Computed values

r2SCAN gives Pca2₁ ZrO2 with 6.25% La on cation sites and 3.12% Cl on anion sites (mechanically free, single Zr30La2O62Cl2 SQS, monodomain, long axis as 1, polarization as 3, sign of P taken from the fluorite reference) (remark: not checked against measurements) a piezoelectric charge constant d33 of -3.2 pm/V, a piezoelectric charge constant d31 of -4.8 pm/V, a piezoelectric charge constant d32 of -2.9 pm/V, a piezoelectric charge constant d15 of -4.2 pm/V, a piezoelectric charge constant d24 of 8.4 pm/V and an effective thin-film piezoelectric constant d33,f, clamped in plane, along c of -5.37 pm/V.
HSE06 gives the complex formed by the O self-interstitial and La on the Al site in corundum (Al2O3) (charge +1, spin 1/2, about C1 symmetry, nucleus: O with 3 Al at 1.84 to 1.95 Å and 1 La at 2.52 Å, 3.34 Å from the atom with the most spin) a principal component of A(¹⁷O) with the smallest absolute value of -4.98 MHz, a ¹⁷O principal hyperfine coupling constant (middle by magnitude) of -5.07 MHz, a largest-magnitude principal value of the ¹⁷O hyperfine tensor of -31.7 MHz and a core contribution to the ¹⁷O Fermi contact term of 7.18 MHz.
RPBE//rev-vdW-DF2 predicts that dissociation of adsorbed AlH(CH3)2 into Al(CH3)2* and H* on Al-terminated RuAl(100) bearing 1.9 PF3 per nm² (A = 1.07 nm²) has a transition-state energy relative to the separately adsorbed products of 0.41 eV, a TS energy vs. gas-phase reactant of -0.43 eV and a change in apparent activation energy relative to the clean surface, both measured from the gas phase of -0.15 eV.
rev-vdW-DF2 gives the reaction Co(tmeda)Cl2* → Co(tmeda)Cl* + Cl* on Co/Si-terminated CoSi(100) precovered with 16.6 Si per nm² (1.56 nm² cell, tmeda: tetramethylethylenediamine) (remark: the surface itself rearranges; the layer rearranges into a lower form than its reference) a d(Co–Cl) at the transition state for the bond being cleaved of 2.53 angstrom, a ν‡ (magnitude of the imaginary frequency, fixed slab) of 108 cm⁻¹, a net charge on the adsorbate at the saddle point (Bader partitioning) of -0.71 e and a zero-point vibrational energy correction to the forward reaction barrier of -0.02 eV.
HSE06 on r2SCAN+rVV10 geometries gives baddeleyite-type HfO2 (P21/c) containing compensating V_O on 1.56% of the O sublattice and 6.25% La (cation basis) that fills in turn neighboring cation planes whose normal is the polar phase's b axis (fully relaxed Hf30La2O63 supercell) (remark: not checked against measurements) a calculated VBM–CBM gap (counting any defect levels) of 5.10 eV.
G0W0@ωB97X-D3(BJ)//ωB97X-D3(BJ) predicts that gaseous Mo(OAc)2 (name: bis(acetato)molybdenum) (remark: not checked against measurements) has a binding energy of occupied level 19 counted down from the HOMO, degenerate levels counted once of 33.4 eV.
r2SCAN with a full core hole gives an O atom (neighbours Zn at 1.91 Å (which has 4 O), In at 2.05 Å (4 O), In at 2.25 Å (6 O), In at 2.52 Å (6 O)) in underdense amorphous InGaZnO4 of density 5.53 g/cm³ (melt-quench model no. 6, without defects, 1 eV smearing, energy calibration from the experimental ZnO peak position) (remark: such values missed their lab check; a learned potential made the glass) a photon energy at which the O K-edge absorption cross section first reaches 0.25 Mb of 531.39 eV, an intensity-weighted mean energy of the O K-edge absorption (528–548 eV) of 538.53 eV, an O K-edge XANES peak energy (peak 1 of 4) of 533.3 eV, an O K-edge photoabsorption peak location (no. 2 of 4) of 535.2 eV, a hν at O K-edge XAS peak 3 of 4 of 537.2 eV and an energy position of peak 4 of 4 in the O K-edge X-ray absorption near-edge structure of 542.0 eV.
LDA predicts that Ba-doped m-Hf0.5Zr0.5O2 (P21/c), 6.25 cat% Ba, with 3.12% compensating O vacancies (epitaxial constraint: polar phase (001), biaxial strain -2%, orientation of lowest energy for this phase, 1 SQS, Hf15Zr15Ba2O62) (remark: not checked against measurements) has an energy referenced to the polar Pca21 film of -8.8 meV per formula unit.
r2SCAN on HSE06 geometries gives the complex formed by a vacant Al site and S on the N site in AlN (charge 0, spin 1, about Cs symmetry, nucleus: S with 3 Al at 2.25 Å, part of the defect, 2.98 Å from the atom with the most spin) a ³³S quadrupolar coupling constant CQ of 3.06 MHz and an atomic spin population (Voronoi partitioning) of 0.091 electrons.
rev-vdW-DF2 gives dissociation of adsorbed TiCl4 into TiCl3* and Cl* on Al-terminated Al3Ti(110) bearing 3.6 CH3CH(CH2)CH3 per nm² (A = 1.4 nm²) (remark: this method missed its lab check on clean surfaces' barriers; the layer rearranges into a higher form than its reference, and a lower one may exist; getting through the layer probably has a higher barrier) an activation barrier relative to the adsorbed reactant of 0.92 eV and a TS energy vs. gas-phase reactant of 0.33 eV.
PBEsol (partly with r2SCAN force constants) + T-matrix predicts that an interstitial Ta atom in GaN (charge state +3) (remark: not checked against measurements; the defect's scattering is probably a little low; a charged defect's resonance can depend on the cell's size; rough, as a distortion around the defect is nearly unstable) has a lowest resonant phonon-scattering frequency, sharp or broad, from the scattering phase shifts of 1.0 THz.
LAK on r2SCAN geometries gives an O atom (bonded to 3 In and 1 Ga; 3.02 Å from the defect) at interstitial H (charge -1; as a hydroxyl; nearest metals Ga at 2.5 Å, In at 2.7 Å, Ga at 2.7 Å, In at 2.9 Å and Ga at 3.1 Å) in a-In–Ga–Zn–O with cation ratio In:Ga:Zn = 3:1:1 (remark: such values missed their lab check; a learned potential made the glass; it may ionize in a larger cell; metals trap two of the electrons, and in HSE06 such forms are almost never as stable as charge +1; includes a lasting rearrangement of the glass) a C_Q(¹⁷O) of 2.41 MHz.
r2SCAN predicts that a Ti atom (bonded to 5 N at 2.04 to 2.33 Å, 1 O at 2.12 Å and 1 Cl at 2.48 Å; bonded to the added Cl; in the electrode's outer plane) at interstitial Cl (2.3 Å into the monoclinic ZrO2(010) from the electrode's outer plane) in a stack of TiN(001)/m-ZrO2(010)/TiN(001) stack with 5.5 extra O atoms per nm² (remark: one small model of the interface) has a Bader partial charge q of titanium (ground state) of 2.03 e.
HSE06 on r2SCAN geometries gives an H atom (of a hydroxyl; nearest O at 0.966 and 2.74 Å; its O has Ga at 1.88 Å (which has 4 O), Zn at 2.00 Å (5 O)) at interstitial H (charge +1; as a hydroxyl; nearest metals Ga at 2.4 Å, Zn at 2.4 Å, Ga at 3.0 Å, Zn at 3.1 Å and Zn at 3.5 Å) in non-crystalline Ga-Zn oxide of metal composition Ga:Zn = 1:1 (remark: such values missed their lab check, which had only other elements; a learned potential made the glass) a ²H quadrupole coupling constant C_Q of 0.306 MHz and a quadrupole asymmetry parameter η of 0.06.
r2SCAN on HSE06 geometries gives Os on Hf's site in monoclinic HfO2 (P21/c) (charge +1, spin 3/2, about C1 symmetry, nucleus: Os with 6 O at 1.89 to 2.05 Å, part of the defect and with the most spin) (remark: transition-metal guests' couplings missed their lab check; the orbital term is left out, and may be large; the isotropic part lacks core polarization; in a test radical the isotropic part was over 25% off the all-electron value) a ¹⁸⁹Os hyperfine anisotropy (A∥ − A_iso)/2 of 4.94 MHz.
r2SCAN predicts that an interstitial Pd atom in FeSi-type RuSi has a Q_Bader(Pd), q = 0 of -1.72 e and a Q_Bader(Pd), q = -1 of -1.73 e.
r2SCAN on HSE06 geometries gives Bi on the Ti site in anatase TiO2 (I41/amd) (charge 0, spin 1/2, about D2d symmetry, nucleus: Ti with 6 O at 1.93 to 1.97 Å, 3.17 Å from the atom with the most spin, mean of 4 alike) (remark: this charge is never the stable one) a ⁴⁷Ti quadrupolar coupling constant of 15.3 MHz and an atomic spin population (Voronoi partitioning) of 0.016 electrons.
PBEsol on HSE06 geometries gives an O vacancy with 2 N in place of 2 O beside it (charge +2; 1.1 Å into the amorphous InGaZnO4 from the interface; nearest its centre are In at 1.8 Å, N at 2.4 Å and N at 2.4 Å) in a stack of all-amorphous SiO2-on-InGaZnO4 stack (remark: atoms' shifts narrowly missed their lab check; one small model of the interface; includes a wider rearrangement of the stack; an unsure alignment) an initial-state In 3d binding energy shift due to the defect, for a single atom 1.8 Å from the defect centre of 1.00 eV, an initial-state O 1s binding energy shift due to the defect, for a single atom 2.5 Å from the defect centre of 0.56 eV, an initial-state In 3d binding energy shift due to the defect, for a single atom 2.5 Å from the defect centre of 0.53 eV, an initial-state Zn 2p binding energy shift due to the defect, for a single atom 2.5 Å from the defect centre of 0.14 eV, an initial-state O 1s binding energy shift due to the defect, for a single atom 2.7 Å from the defect centre of 0.85 eV and an initial-state O 1s binding energy shift due to the defect, for a single atom 3.1 Å from the defect centre of 0.81 eV.
r2SCAN+rVV10 predicts that a single B atom adsorbed on clean TiC(100) has a dTS(ad–C), shortest, lowest-barrier hop of 1.45 angstrom, a vertical distance above the clean surface's outermost atom at the saddle of the minimum-barrier hop of 1.25 angstrom, a net atomic charge from Bader analysis at the saddle of the easiest hop of 0.67 e and an abs(μ_spin) on the adatom (Hirshfeld, easiest-hop saddle) of 0.61 Bohr magnetons.
PBEsol predicts that the band of the antisymmetric N-H stretch of NH2 bonded to Si (one mode per cell) at the reacting site after the step N-H* + Hf(NEtMe)4 → N-Hf(NEtMe)3* + HNEtMe on β-Si3N4(0001) with 6.0 NH2 and 6.0 NH per nm² (1.5 nm² cell) (remark: the product may have lower forms) has a bond length averaged over the stretching bonds of 1.024 angstrom.
r2SCAN+rVV10 predicts that one CO molecule in amorphous As2Se3 (at one cell's bottleneck, centred 1.31 Å from the nearest atom of the undisturbed glass, closest contact O to As 2.96 Å, at the transition state) (remark: a learned potential made the glass; a lower path may be missing) has a sum of the net Bader charges of the molecule's atoms of -0.13 e, a guest molecule bond length of 1.148 angstrom, a maximum displacement d_max of any glass atom of 2.04 angstrom and a glass strain energy of 0.75 eV.
scalar-relativistic r2SCAN gives an isolated pair of neutral Ta and Hg atoms (lowest electronic state found, spin-unrestricted) a 2M_S at R = 0.45 Å of 1, a 2M_S at R = 0.5 Å of 3, a 2M_S at R = 0.6 Å of 3, a 2M_S at R = 0.7 Å of 3, a 2M_S at R = 0.8 Å of 5 and a 2M_S at R = 0.9 Å of 5.
r2SCAN+rVV10 predicts that one Ar atom in amorphous LaAlO3 (at one cell's bottleneck, in a ring of 1 Al, 3 La and 4 O atoms, centred 1.14 Å from the nearest atom of the undisturbed glass, closest contact Ar to O 2.52 Å, at the transition state) (remark: a learned potential made the glass; bonds of the glass change) has a Bader charge on Ar of -0.05 e, a maximum displacement d_max of any glass atom of 1.62 angstrom, a glass strain energy of 2.35 eV and a strain energy remaining after removal of the gas of 0.04 eV.
r2SCAN+rVV10 predicts that the band of the wag of NH2 bonded to Hf and Si (mixed with the C-C stretch of CH3 bonded to C; N-C stretch of CH2 bonded to C and N; one mode per cell) at the reacting site after the step N-H* + Hf(NEtMe)4 → N-Hf(NEtMe)3* + HNEtMe on (NH2 + H)/Si(100)-(2×1) with one pair on every dimer and all pairs oriented alike along the row (simulation cell of 1.2 nm²) (remark: not checked against measurements; the product may have lower forms) has a per-cell infrared absorption intensity for light polarized normal to the surface of 46 km/mol.
r2SCAN-D4//ωB97X-D3(BJ) gives gas-phase ligand exchange between NiCl2 and In(CH3)3 to form Ni(CH3)Cl and In(CH3)2Cl (remark: not checked against measurements) an enthalpy of reaction at 298 K of -0.4 kJ mol⁻¹.
rev-vdW-DF2 gives the band of the symmetric C-H stretch of CH2 bonded to C and Ru (mixed with the antisymmetric C-H stretch of CH3 bonded to C; 2 modes per cell) at the reacting site after the step Ru(dmbd)(CO)3 → Ru(dmbd)(CO)2* + CO* (dmbd = 2,3-dimethylbutadiene) on bare Mo(110) (1.1 nm² cell) (remark: such values missed their lab check in r2SCAN+rVV10; the product may have lower forms) a harmonic vibrational frequency (intensity-weighted average) of 3028 cm⁻¹.
ωB97M-V/SMD//B3LYP-D4 with no outer waters gives the conversion of aqueous [Ga(NO3)2(H2O)4]⁺ and NO3⁻ into dissolved [Ga(NO3)3(H2O)3] plus H2O (ligand, in any protonation state: nitrate) (remark: this method missed its lab check; the method's mean absolute error on like measurements is 9.3 log units) a lg K for complex formation at 25 °C of 1.4 and a standard Gibbs free energy of reaction at 25 °C of -8.2 kJ mol⁻¹.
r2SCAN-D4/SMD//B3LYP-D4 with no outer waters gives the conversion of [Cu(H2O)4]⁺ plus C10H8N2 to [Cu(C10H8N2)(H2O)2]⁺ plus 2 H2O in aqueous medium (ligand, in any protonation state: 2,2′-bipyridine) (remark: the same calculation in ωB97M-V/SMD missed its lab check; the method's mean absolute error on like measurements is 10.1 log units) a lg K for complex formation at 25 °C of 14.8.
HSE06 predicts that the complex formed by Ti on the Si site and Sc on the Si site in 4H-SiC (P63mc) (4H polytype, charge 0, spin 1/2, on the quasi-cubic site of Si and the quasi-cubic site of Si, about C1 symmetry, nucleus: Si with 4 C at 1.87 to 1.88 Å, 1.87 Å from the atom with the most spin) has an atomic spin population (Voronoi partitioning) of 0.001 electrons, a s-orbital spin population in the atom's PAW sphere of -0.003 electrons, a local p-channel spin population (PAW-sphere projection) of -0.006 electrons and a d-orbital spin population in the atom's PAW sphere of 0.009 electrons.
rev-vdW-DF2 predicts that the band of the Zn-O stretch of OH bonded to Zn (mixed with the Zn-O stretch of O bonded to Si and Zn; motion of the slab's own bonds; one mode per cell) at the reacting site before the step Zn-O-H* + Hf(NMe2)4 → Zn-O-Hf(NMe2)3* + HNMe2 (earlier: ZnMe2 binds at O-H and loses Me as CH4, then H2O replaces the grafted group's Me with OH, releasing CH4) on alpha-cristobalite SiO2 (101) surface carrying 4.9 × 10¹⁴ single silanols/cm² (simulation cell of 1.6 nm²) has a bond length averaged over the stretching bonds of 1.813 angstrom.
r2SCAN-D4/SMD//B3LYP-D4 with 12 explicit outer waters gives the aqueous equilibrium [Zr(OH)2(H2O)6]²⁺ + C2H4O3 ⇌ [Zr(C2H3O3)(OH)(H2O)5]²⁺ + 2 H2O (ligand, in any protonation state: glycolate) (remark: not checked against measurements, and ωB97M-V/SMD's mean absolute error on binding constants is 2.5 log units) a logarithmic equilibrium constant log K at 25 °C of 7.1.
rev-vdW-DF2 gives gaseous Ga2(C7H10F6NO2)2(Me)4 in the saturated vapor over solid Ga2(C7H10F6NO2)2(Me)4 (C7H10F6NO2 has SMILES COCCNCC([O-])(C(F)(F)F)C(F)(F)F) (hypothetical molecular crystal built by substitution into the In analogue's structure, P21/c, 2 f.u. per primitive cell) (remark: this method missed its lab check on differences between like compounds; melting and decomposition are ignored; this method overstates metal-organics' vapor pressures, on average over tenfold; the molecule's bonds changed as the crystal relaxed, so its structure may be wrong; the molecule's bonding changes as it leaves the crystal; this functional's sublimation energies depend on the pseudopotentials) a mole fraction in the saturated vapor at a total pressure of 1 Torr of 7.4e-09.